DFT results

silanol-terminated SiO2 (α-cristobalite, (101) face) with 4.9 single ≡Si–OH sites per nm², O atom (in CF2O; bonded to C, and to Si of the surface) of reacted COF2 (turned into CHF2O2 (with OH from the slab, on Si)), adsorption density 0.61 nm⁻² by r2SCAN on r2SCAN+rVV10 geometries (remark: other products may be lower) → ground-state q_Bader(O) -1.43 e, Bader atomic charge q(O) in the core-hole final state, hole charge counted -0.79 e, Bader electron gain ΔN of the adsorbate in response to core ionization (overestimates the transferred charge) 0.27
monoclinic HfO2(-111) hydroxylated to 2.3 bridged and 2.3 terminal OH groups/nm², O atom (bonded to N, and to Hf of the surface) of intact adsorbed N2O, adsorption density 0.76 nm⁻² by r2SCAN on r2SCAN+rVV10 geometries (remark: less sure, as electrons probably drifted into a level that the hole pulls down) → Bader atomic charge q(O) in the core-hole final state, hole charge counted -0.27 e, Bader electron gain ΔN of the adsorbate in response to core ionization (overestimates the transferred charge) 0.17
amorphous Al2O3 with 7.2 OH per nm², surface O atom (bonded to 2 Al; accepting an H bond from N; 1.9 Å below the adsorbate-free surface's top heavy atom) beside reacted Ta(NMe2)5 (turned into C10H31N5Ta (with H from the slab, on O)), coverage 0.45 per nm² by r2SCAN on r2SCAN+rVV10 geometries (remark: one small patch, and a learned potential made the glass; the surface is metastable, as it has a lower form; other products may be lower) → ground-state q_Bader(O) -1.60 e, Bader atomic charge q(O) in the core-hole final state, hole charge counted -0.90 e
bare, unpassivated (-111) surface of the monoclinic polymorph of ZrO2, O atom (in C5H7O2; bonded to C, and to Zr of the surface; one of 2 alike) of reacted acetylacetone (enol) (split into C5H7O2 (on Zr) and H (on O)), adsorption density 0.75 nm⁻² by r2SCAN on r2SCAN+rVV10 geometries (remark: other products may be lower) → ground-state q_Bader(O) -1.25 e, Bader atomic charge q(O) in the core-hole final state, hole charge counted -0.75 e, Bader electron gain ΔN of the adsorbate in response to core ionization (overestimates the transferred charge) 0.20, initial-state ΔBE(O 1s) range across like atoms (max − min) 0.11 eV